Simulation summary

r²SCAN on HSE06 geometries gives Ni on Si's site in 4H-SiC (P63mc) (4H polytype, charge +1, spin 1/2, on the hexagonal site of Si, about Cs symmetry, nucleus: C with 3 Si at 1.87 to 1.88 Å and 1 Ni at 1.94 Å, 1.94 Å from the atom with the most spin) an integrated spin magnetization in the atom's Voronoi volume of 0.245 electrons.
DD-PBE0 on HSE06 geometries predicts that interstitial Ta in diamond cubic Si (Fd-3m) (charge +1, spin 1, about C3v symmetry, nucleus: Si with 4 Si at 2.33 to 2.36 Å, 4.82 Å from the atom with the most spin, mean of 3 alike) (remark: the ground state is unsure; sensitive to the k-mesh) has an integrated spin magnetization in the atom's Voronoi volume of 0.026 electrons.